Simulation summary

r²SCAN gives La3Y13O24 in P1 an elastic constant (C24) of 0.2 GPa, an elastic constant (C25) of -0.1 GPa, an elastic constant (C26) of -9.7 GPa, an elastic constant (C34) of 0.0 GPa, an elastic constant (C35) of 0.3 GPa and an elastic constant (C36) of 9.6 GPa.